First-principles data

Calculations on the point defect Mo(Nb) (next to 6 N) in TaNb2CN2 in No. 156 (on 1 of 8 sublattice sites) with GGA-PBEsol yield a substitutional energy of 0.91 eV.

With GGA-PBEsol, we obtain for the (110) surface plane of TiNbCN in No. 123 (6.5 Å slab) an average nearest-neighbor distance ⟨dNN⟩ of 2.102 Å, a distance between the top and bottom atomic planes of the slab of 4.598 Å and a shortest nearest-neighbor distance of 2.009 Å.